Si(100)-(2×1) with two Cl atoms per dimer, one at each end, surface Cl atom (bonded to Si; 1.7 Å below the adsorbate-free surface's top heavy atom) beside intact adsorbed RuO4, θ = 0.85 nm⁻² by HSE06 ΔSCF on r²SCAN+rVV10 geometries (remark: its lab check passed, but had no case like this; at best metastable, as a reacted form is lower; a bond of the surface opens) -> core-level Cl 2p3/2 binding energy (from the vacuum level of the adsorbate-free surface, calibrated to one measured line) 204.73 eV
bare, unpassivated NiSi(010) (space group No. 62, Pnma setting, b shortest), Cl atom (in Cl3Ti; bonded to Ti, and to Si of the surface; one of 2 alike) of reacted TiCl4 (split into Cl3Ti (on Ni and Si) and Cl (on Si)), θ = 0.89 nm⁻² by r²SCAN ΔSCF on r²SCAN+rVV10 geometries (remark: its lab check passed, but had no case like this; the thin slab distorts; the surface is metastable, as it has a lower form; other products may be lower) -> core-level Cl 2p3/2 binding energy (from the Fermi level, calibrated to one measured line) 198.91 eV
clean MgO(100), Cl atom (bonded to Al, and to Mg of the surface; one of 2 alike) of intact adsorbed AlCl3, θ = 0.71 nm⁻² by HSE06 ΔSCF on r²SCAN+rVV10 geometries (remark: its lab check passed, but had no case like this) -> core-level Cl 2p3/2 binding energy (from the vacuum level of the adsorbate-free surface, calibrated to one measured line) 203.79 eV
clean (111) surface of rhodium, Cl atom (in AlCl2; bonded to Al, and to Rh of the surface) of reacted AlCl3 (split into AlCl2 (on Rh) and Cl (on Rh)), θ = 1.01 nm⁻² by PBEsol ΔSCF on r²SCAN+rVV10 geometries (remark: its lab check passed, but had no case like this; other products may be lower) -> core-level Cl 2p3/2 binding energy (from the Fermi level, calibrated to one measured line) 198.55 eV
bare monoclinic ZrO2(-111), Cl atom (in Cl4Si2; bonded to Si; Cl-Si 2.05 Å) of reacted Si2Cl6 (split into Cl4Si2 (on O and Zr) and 2 × Cl (on Zr)), coverage 0.75 per nm² by r²SCAN ΔSCF on r²SCAN+rVV10 geometries (remark: its lab check passed, but had no case like this; other products may be lower) -> core-level Cl 2p3/2 binding energy (from the vacuum level of the adsorbate-free surface, calibrated to one measured line) 205.70 eV
clean (111) surface of aluminum, Cl atom (in Cl2MoO; bonded to Mo) of the adsorbed product of the step MoO2Cl2 → MoOCl2* + O*, θ = 0.91 nm⁻² by PBEsol ΔSCF on r²SCAN+rVV10 geometries (remark: its lab check passed, but had no case like this; the product may have lower forms) -> core-level Cl 2p3/2 binding energy (from the Fermi level, calibrated to one measured line) 198.15 eV
bare β-Si3N4(0001), Cl atom (bonded to Si, and to Si of the surface; Cl-Si 2.28 Å, Cl-surface Si 2.28 Å) of intact adsorbed SiCl4, coverage 0.67 per nm² by PBEsol ΔSCF on r²SCAN+rVV10 geometries (remark: its lab check passed, but had no case like this; the surface is metastable, as it has a lower form; at best metastable, as a reacted form is lower) -> core-level Cl 2p3/2 binding energy (from the vacuum level of the adsorbate-free surface, calibrated to one measured line) 206.09 eV
clean (110) surface of molybdenum, Cl atom (in Cl3MoO; bonded to Mo, and to 3 Mo of the surface) of the adsorbed product of the step MoOCl4 → MoOCl3* + Cl*, θ = 0.89 nm⁻² by RPBE ΔSCF on r²SCAN+rVV10 geometries (remark: its lab check passed, but had no case like this; the product may have lower forms) -> core-level Cl 2p3/2 binding energy (from the Fermi level, calibrated to one measured line) 199.55 eV
clean (110) surface of tungsten, Cl atom (in Cl2HSi; bonded to Si, and to W of the surface) of reacted SiHCl3 (split into Cl2HSi (on W) and Cl (on W)), θ = 0.88 nm⁻² by PBEsol ΔSCF on r²SCAN+rVV10 geometries (remark: its lab check passed, but had no case like this; other products may be lower) -> core-level Cl 2p3/2 binding energy (from the Fermi level, calibrated to one measured line) 198.77 eV
CoSi2(111) (bare, Si-Co-Si termination), Cl atom (bonded to Ti; Cl-Ti 2.24 Å) of intact adsorbed TiCl4, θ = 0.91 nm⁻² by r²SCAN ΔSCF on r²SCAN+rVV10 geometries (remark: its lab check passed, but had no case like this; at best metastable, as a reacted form is lower) -> core-level Cl 2p3/2 binding energy (from the Fermi level, calibrated to one measured line) 197.86 eV
hydroxylated α-Al2O3(0001) surface with 15.3 bridging OH groups per nm², Cl atom (no bond to the surface; accepting 3 H bonds from O) of reacted HCl (split into Cl (with no bond to the surface) and H (on O)), θ = 0.73 nm⁻² by PBEsol ΔSCF on r²SCAN+rVV10 geometries (remark: its lab check passed, but had no case like this; other products may be lower) -> core-level Cl 2p3/2 binding energy (from the vacuum level of the adsorbate-free surface, calibrated to one measured line) 201.95 eV
clean RuAl(110), Cl atom (bonded to P; one of 2 alike) of intact adsorbed PCl3, θ = 1.00 nm⁻² by RPBE ΔSCF on r²SCAN+rVV10 geometries (remark: its lab check passed, but had no case like this; at best metastable, as a reacted form is lower) -> core-level Cl 2p3/2 binding energy (from the Fermi level, calibrated to one measured line) 198.89 eV